| Compound | Space group | Case | experiment | Method | Remark | Result |
|---|---|---|---|---|---|---|
| Si2GeSn | R3m | (11-20) facet, 4.1-Å-thick slab passivated with hydrogen | - | MACE-MPA-0 (machine-learned potential) | - | surface energy relative to the bulk and H2 molecules 0.107 J/m² |
| beta-Ga2O3 | C2/m | - | formation enthalpy = -1083.5 kJ/mol (298 K) | RPBE | doubtful: it includes the strain energy of another functional's geometry | formation energy -1.62 eV/atom |
| InMnO3 | P63/mmc | neutral Mn vacancy, 30-atom cell, from the pure elements | - | GGA-PBEsol | not the ground state | formation energy 2.85 eV |
| niobium diselenide | P63/mmc | V_Se^0 (site 2 of 2), Nb-rich environment, 36 atoms per supercell | - | vdW-DF-C09 | doubtful: it includes the strain energy of another functional's geometry | formation energy 1.64 eV |